Computed values

Na₂SiP₂ in Ibam | HLE17 | hole mass (harmonic mean over directions) 1.530 m_e
aluminum monoxycarbide in R3̄m | mBJ | hole mass (harmonic mean over directions) 0.696 m_e
InAl4Sb5 in Cm | DFT (PBEsol) | hole mass (harmonic mean over directions) 0.163 m_e | shear modulus (Hill average) 27.18 GPa | Young's modulus (Hill average) 69.32 GPa | Poisson's ratio (Hill average) 0.275 | Vickers hardness (empirical estimate) 4.104 GPa
PtCl₃I in C2/m | r²SCAN+D3(BJ) | hole mass (harmonic mean over directions) 1.249 m_e | shear modulus (Hill average) 8.38 GPa | Young's modulus (Hill average) 22.86 GPa | Poisson's ratio (Hill average) 0.363
PbAg₂S₂ in P3̄m1 | WC (remark: doubtful: the gap is so narrow that the bands may be inverted) | hole mass (harmonic mean over directions) 0.842 m_e
ScAl2CNO in R-3m | DFT (PBEsol) (remark: doubtful: the gap is so narrow that the bands may be inverted) | hole mass (harmonic mean over directions) 0.423 m_e
KNa₂Sc₃Se₆ in Cm | vdW-DF3-opt2 | hole mass (harmonic mean over directions) 0.431 m_e
CsMgAgTe2 in I-4m2 | TASK (remark: doubtful) | hole mass (harmonic mean over directions) 0.660 m_e
ordered Al₀.₂₅Sc₀.₂₅In₀.₅N in Cmmm | TM (remark: doubtful) | hole mass (harmonic mean over directions) 0.609 m_e
KInCl₂ in R3̄m | mTASK (remark: doubtful) | hole mass (harmonic mean over directions) 5.199 m_e
HfGeSi2O8 in Immm | WC | hole mass (harmonic mean over directions) 1.494 m_e
ordered CaCu₂Se₁.₅S₀.₅ in Cm | r²SCAN-L | hole mass (harmonic mean over directions) 0.384 m_e
Cs₂LiInI₄ in P2/m | r²SCAN+rVV10 (remark: doubtful) | hole mass (harmonic mean over directions) 0.840 m_e
ordered K₀.₂Na₀.₈F in R3̄m | DFT (PBEsol) (remark: doubtful) | hole mass (harmonic mean over directions) 3.026 m_e
KAcSn₂Se₄ in I4/mmm | hybrid DFT (HSE06) | hole mass (harmonic mean over directions) 0.090 m_e
Ca₃SrTaNbO₉ in P3m1 | DFT (PBEsol) (remark: doubtful) | hole mass (harmonic mean over directions) 1.873 m_e
NaIrSe₂ in P3̄m1 | rSCAN | hole mass (harmonic mean over directions) 0.968 m_e
CuAu-ordered copper gallium disulfide | DFT (r2SCAN) | hole mass (harmonic mean over directions) 0.431 m_e [measured: CuGaS2 (chalcopyrite, I-42d): hole mass 0.69 m_e]
Sr₃VO₄ in P2/c | HISS (remark: doubtful) | hole mass (harmonic mean over directions) 4.048 m_e
ordered MgS₀.₂₅Se₀.₂₅Te₀.₅ in R3m | rMS-RPBEl | hole mass (harmonic mean over directions) 0.549 m_e
Fr2Mn2Br5Cl in Amm2 | r²SCAN+rVV10 (remark: not the ground state; doubtful) | hole mass (harmonic mean over directions) 1.352 m_e
Mg₃O₂Se in Cc | DFT (r2SCAN) | hole mass (harmonic mean over directions) 2.541 m_e | highest zone-centre vibration of the computed cell 542.8 cm⁻¹
LiAgZnSiSe3Te in P1 | optB88-vdW (remark: doubtful) | hole mass (harmonic mean over directions) 0.683 m_e
NaAgO₂ in C2/c | DFT (r2SCAN) | hole mass (harmonic mean over directions) 2.555 m_e
Mg₂PbSiP₄ in I4̄ | DFT (PBEsol) | hole mass (harmonic mean over directions) 0.297 m_e | shear modulus (Hill average) 26.51 GPa | Young's modulus (Hill average) 69.73 GPa | elastic constant C11 90.67 GPa | elastic constant C12 49.14 GPa
LiCa2NTe in P4/mmm | LAK | hole mass (harmonic mean over directions) 0.444 m_e
HgZn₂S₃ in R3m | MS0 | hole mass (harmonic mean over directions) 0.406 m_e
BaZnSbH in P3m1 | TASK | hole mass (harmonic mean over directions) 0.232 m_e
SrCa2Se3 in P-3m1 | DFT (PBEsol) | hole mass (harmonic mean over directions) 0.382 m_e | shear modulus (Hill average) 32.36 GPa | Young's modulus (Hill average) 79.72 GPa | elastic constant C11 89.79 GPa | elastic constant C12 25.59 GPa
BaHN in I4mm | AM05 | hole mass (harmonic mean over directions) 0.716 m_e
Al₇NAs₆ in R3m | DFT (r2SCAN) | hole mass (harmonic mean over directions) 0.319 m_e
Ba₆ZrSe₈ in Fm3̄m | DFT (r2SCAN) | hole mass (harmonic mean over directions) 0.719 m_e | highest zone-centre vibration of the computed cell 167.8 cm⁻¹